DFT (r2SCAN) predicts that Sr2Pd3AuGe4 (space group C222, no. 21) has a density of states within about 0.4 eV of the Fermi energy of 0.471 states/eV per atom and an energy relative to the composition-weighted average of SrPd2Ge2 and SrAu2Ge2 in their I4/mmm forms of -0.837 meV per atom.
PBEsol+D3(BJ) gives α-SnO (space group P4/nmm, no. 129) a density of states within about 0.2 eV of the Fermi energy of 0.043 states/eV per atom.
DFT-PBEsol predicts that IrPt(010) (space group Pmmn, no. 59) (5.8 Å thick) has a γ_surf of 2.79 J/m2.
DFT-PBEsol predicts that rhombohedral Bi(10-11) (11.1 Å thick) (remark: doubtful) has a density of states within about 0.2 eV of the Fermi energy of 0.142 states/eV per atom.